Simulation summary

crystal	symmetry	functional	length of lattice vector a [Å]	unit cell dimension c [Å]	ρ_calc [g/cm³]	average nearest-neighbour interatomic distance [Å]	shortest interatomic distance d_min [Å]
Ga₂AlSb₃	P3m1	DFT-r2SCAN	4.351	10.64	5.059	2.659	2.652